Simulation summary

## Zn$_{2}$Zr$_{2}$Y (Cmcm, orthorhombic)
DFT-r2SCAN results
L* value: 79
a* (CIELAB colour): -2
CIE b*: 0.00
C* (CIELAB color): 2

## SrCo4In2Ge4 (I-42m)
DFT-r2SCAN results
bulk modulus K: 120 GPa

## C$_{12}$H$_{24}$CoN$_{18}$O$_{10}$ (P$\bar{1}$, triclinic)
r²SCAN+rVV10 shifted to the HSE06 gap results
static refractive index n(0): 1.69
electronic part of the relative permittivity (ε$_{el}$): 2.86
real part of the complex refractive index at 589 nm: 1.72
Δn(λ → ∞): 0.466
refractive-index anisotropy at 589 nm: 0.507
ν$_{d}$: 28

## PuLi$_{2}$F$_{8}$ (C2/m, monoclinic)
DFT-r2SCAN results
local magnetic moment on Pu: 1.98 Bohr magnetons

## Al$_{2}$ZnSeS$_{3}$ (P1, triclinic)
DFT-r2SCAN results
m$_{e}$* at 5° from [110]: 0.23 m_0
m$_{e}$* along [1$\bar{1}$0]: 0.46 m_0
electron effective mass m$_{e}$* at 5° from the (001) normal: 0.74 m_0

## GaPtPdTi (I$\bar{4}$m2, tetragonal)
DFT-r2SCAN results
ε$_{2}$^inter(3 eV): 17
ε$_{2}$^inter(5 eV): 10

## ScAu$_{2}$NiO$_{6}$ (C2/c, monoclinic)
r²SCAN+U results
net magnetic moment μ: 0.10 μB/atom

## CuCo$_{3}$Y$_{4}$ (Pmm2, orthorhombic)
DFT-r2SCAN results
second-order elastic constant C$_{44}$: 28.7 GPa
second-order elastic constant C$_{55}$: 27.8 GPa
second-order elastic constant C$_{66}$: 30.4 GPa

## AlGa$_{2}$Zn$_{4}$ (R$\bar{3}$m, rhombohedral)
DFT-r2SCAN results
cell volume per atom: 15.9 Å³ per atom

## Ca2Pd3AgSb4 (P-4m2)
DFT-r2SCAN results
L* value: 65
a* (CIELAB colour): 22
CIE b*: -2
C* (CIELAB color): 22

## MoLiO$_{2}$ (R$\bar{3}$m, rhombohedral)
r²SCAN+U shifted to the HSE06 gap results
threshold energy for direct absorption of 1 per micrometer: 2.99 eV
calculated absorption onset energy minus bandgap: 0.16 eV
threshold energy for direct absorption of 10 per micrometer: 3.33 eV
direct absorption coefficient at 589 nm: 0.00 per μm
maximum theoretical PV efficiency for a 0.5-micrometer-thick absorber (direct absorption only): 4.3 %

## WGaBaO$_{5}$ (C2/c, monoclinic)
DFT-HSE06 results
calculated lowest direct bandgap: 1.48 eV